Simulation summary

Within PBEsol+D3(BJ), Al5P4Sb [I-4m2, tetragonal] is found to have a direction-averaged hole mass m_h (harmonic mean) of 0.369 m_0.
La2Se3 [P-3m1, trigonal] was studied in DSH, where its computed bandgap equals 2.88 eV. Measurements on La2Se3 (I-43d) find a band gap of 2.3 eV.
Within MS0, HfTaNi4Si4 [Cmmm, orthorhombic] is found to have a density of states within about 0.4 eV of the Fermi energy of 0.523 states/eV per atom and a mixing energy relative to HfNi2Si2 and TaNi2Si2 in the I4/mmm structure of 5.972 meV/atom.
Within PBEsol, Rb2TiBr2Cl4 [I4/mmm, tetragonal] is found to have a static dielectric constant ε_0 of 9.1.
Within r2SCAN, Ag4Au2TaNbSe7S [Pm, monoclinic] is found to have a one-third of the trace of the high-frequency dielectric tensor of 5.720 and an orientationally averaged refractive index in the long-wavelength limit of 2.392.
SnSi3 [Cmcm, orthorhombic] was studied in WC, where its density of states within about 0.2 eV of the Fermi energy equals 0.178 states/eV per atom.
Within mBEEF, CaY4Se7 [Cm] (remark: doubtful: it includes the strain energy of another functional's geometry) is found to have a ΔE_f of -2.07 eV per atom.
Within optB86b-vdW, full-Heusler MnFe2Si is found to have a density of states within about 0.2 eV of the Fermi energy of 1.020 states/eV per atom, an average v_F of 1.303 10⁵ m/s, a spin polarization near the Fermi level of 98.45 % and a maximum spin magnetic moment on a single atom of 2.441 μ_B.